Simulation summary

YMoC$_2$ (space group Pnma), structure optimized with r2SCAN, axes chosen so that c > a > b
functional: r2SCAN+SOC + Boltzmann transport with a constant mean free path
remark: not checked against measurements
three-axis-averaged transverse orbital Δρ/ρ(0) at Bℓ = 100 T nm (ℓ the mean free path): 3.4 %
three-axis-averaged transverse orbital Δρ/ρ(0) at Bℓ = 1000 T nm (ℓ the mean free path): 88 %
orbital contribution to the longitudinal magnetoresistance at Bλ = 100 T nm, averaged over x, y and z: 0.84 %
orbital contribution to the longitudinal magnetoresistance at Bλ = 1000 T nm, averaged over x, y and z: 15 %

bcc thallium, r2SCAN-relaxed structure
functional: r2SCAN+SOC + Boltzmann transport with a constant mean free path
remark: not checked against measurements; the lattice has imaginary phonons at 295 K in one or more functionals
three-axis-averaged transverse orbital Δρ/ρ(0) at Bℓ = 100 T nm (ℓ the mean free path): 0.26 %
three-axis-averaged transverse orbital Δρ/ρ(0) at Bℓ = 1000 T nm (ℓ the mean free path): 12 %
orbital contribution to the longitudinal magnetoresistance at Bλ = 100 T nm, averaged over x, y and z: 0.090 %
orbital contribution to the longitudinal magnetoresistance at Bλ = 1000 T nm, averaged over x, y and z: 3.9 %

CaPdIn$_2$ (space group Cmcm), r²SCAN geometry, a < c < b setting
functional: r2SCAN+SOC + Boltzmann transport with a constant mean free path
remark: not checked against measurements
three-axis-averaged transverse orbital Δρ/ρ(0) at Bℓ = 100 T nm (ℓ the mean free path): 3.4 %
three-axis-averaged transverse orbital Δρ/ρ(0) at Bℓ = 1000 T nm (ℓ the mean free path): 78 %
orbital contribution to the longitudinal magnetoresistance at Bλ = 100 T nm, averaged over x, y and z: 0.91 %
orbital contribution to the longitudinal magnetoresistance at Bλ = 1000 T nm, averaged over x, y and z: 17 %

CsCl-type CaCd, r2SCAN-relaxed structure
functional: LAK + Boltzmann transport with a constant mean free path
remark: not checked against measurements
three-axis-averaged transverse orbital Δρ/ρ(0) at Bℓ = 100 T nm (ℓ the mean free path): 1.8 %
three-axis-averaged transverse orbital Δρ/ρ(0) at Bℓ = 1000 T nm (ℓ the mean free path): 30 %
orbital contribution to the longitudinal magnetoresistance at Bλ = 100 T nm, averaged over x, y and z: 0.33 %
orbital contribution to the longitudinal magnetoresistance at Bλ = 1000 T nm, averaged over x, y and z: 5.1 %

γ-SrRh$_2$As$_2$, r2SCAN-relaxed structure
functional: LAK + Boltzmann transport with a constant mean free path
remark: not checked against measurements
three-axis-averaged transverse orbital Δρ/ρ(0) at Bℓ = 100 T nm (ℓ the mean free path): 0.90 %
three-axis-averaged transverse orbital Δρ/ρ(0) at Bℓ = 1000 T nm (ℓ the mean free path): 33 %
orbital contribution to the longitudinal magnetoresistance at Bλ = 100 T nm, averaged over x, y and z: 0.30 %
orbital contribution to the longitudinal magnetoresistance at Bλ = 1000 T nm, averaged over x, y and z: 10 %

Al (aluminum), r2SCAN-relaxed structure
functional: LAK + Boltzmann transport with a constant mean free path
remark: not checked against measurements
three-axis-averaged transverse orbital Δρ/ρ(0) at Bℓ = 100 T nm (ℓ the mean free path): 0.87 %
three-axis-averaged transverse orbital Δρ/ρ(0) at Bℓ = 1000 T nm (ℓ the mean free path): 20 %
orbital contribution to the longitudinal magnetoresistance at Bλ = 100 T nm, averaged over x, y and z: 0.41 %
orbital contribution to the longitudinal magnetoresistance at Bλ = 1000 T nm, averaged over x, y and z: 7.6 %

antiperovskite Ca3TlN, r2SCAN-relaxed structure
functional: HSE06 + Boltzmann transport with a constant mean free path
remark: not checked against measurements
three-axis-averaged transverse orbital Δρ/ρ(0) at Bℓ = 100 T nm (ℓ the mean free path): 1.3 %
three-axis-averaged transverse orbital Δρ/ρ(0) at Bℓ = 1000 T nm (ℓ the mean free path): 27 %
orbital contribution to the longitudinal magnetoresistance at Bλ = 100 T nm, averaged over x, y and z: 0.069 %
orbital contribution to the longitudinal magnetoresistance at Bλ = 1000 T nm, averaged over x, y and z: 1.3 %

NiAs-type CuSn, r2SCAN-relaxed structure
functional: r2SCAN+SOC + Boltzmann transport with a constant mean free path
remark: not checked against measurements
three-axis-averaged transverse orbital Δρ/ρ(0) at Bℓ = 100 T nm (ℓ the mean free path): 1.4 %
three-axis-averaged transverse orbital Δρ/ρ(0) at Bℓ = 1000 T nm (ℓ the mean free path): 38 %
orbital contribution to the longitudinal magnetoresistance at Bλ = 100 T nm, averaged over x, y and z: 0.51 %
orbital contribution to the longitudinal magnetoresistance at Bλ = 1000 T nm, averaged over x, y and z: 13 %

Y$_5$S$_7$ (space group C2/m), r2SCAN-relaxed structure, b < c < a
functional: HSE06 + Boltzmann transport with a constant mean free path
remark: not checked against measurements
three-axis-averaged transverse orbital Δρ/ρ(0) at Bℓ = 100 T nm (ℓ the mean free path): 0.85 %
three-axis-averaged transverse orbital Δρ/ρ(0) at Bℓ = 1000 T nm (ℓ the mean free path): 45 %
orbital contribution to the longitudinal magnetoresistance at Bλ = 100 T nm, averaged over x, y and z: 0.18 %
orbital contribution to the longitudinal magnetoresistance at Bλ = 1000 T nm, averaged over x, y and z: 7.1 %

NiH (nickel hydride) (space group Fm$\bar{3}$m), r2SCAN-relaxed structure
functional: r2SCAN + Boltzmann transport with a constant mean free path
remark: not checked against measurements
three-axis-averaged transverse orbital Δρ/ρ(0) at Bℓ = 100 T nm (ℓ the mean free path): 0.052 %
three-axis-averaged transverse orbital Δρ/ρ(0) at Bℓ = 1000 T nm (ℓ the mean free path): 3.3 %
orbital contribution to the longitudinal magnetoresistance at Bλ = 100 T nm, averaged over x, y and z: 0.085 %
orbital contribution to the longitudinal magnetoresistance at Bλ = 1000 T nm, averaged over x, y and z: 7.5 %

BaPt (space group P63/mmc), r2SCAN structure
functional: HSE06 + Boltzmann transport with a constant mean free path
remark: not checked against measurements
three-axis-averaged transverse orbital Δρ/ρ(0) at Bℓ = 100 T nm (ℓ the mean free path): 4.5 %
three-axis-averaged transverse orbital Δρ/ρ(0) at Bℓ = 1000 T nm (ℓ the mean free path): 100 %
orbital contribution to the longitudinal magnetoresistance at Bλ = 100 T nm, averaged over x, y and z: 2.2 %
orbital contribution to the longitudinal magnetoresistance at Bλ = 1000 T nm, averaged over x, y and z: 32 %

Pd2Ga (space group Pnma), r2SCAN structure, axes b < a < c
functional: PBEsol + Boltzmann transport with a constant mean free path
remark: not checked against measurements
three-axis-averaged transverse orbital Δρ/ρ(0) at Bℓ = 100 T nm (ℓ the mean free path): 1.9 %
three-axis-averaged transverse orbital Δρ/ρ(0) at Bℓ = 1000 T nm (ℓ the mean free path): 48 %
orbital contribution to the longitudinal magnetoresistance at Bλ = 100 T nm, averaged over x, y and z: 1.1 %
orbital contribution to the longitudinal magnetoresistance at Bλ = 1000 T nm, averaged over x, y and z: 21 %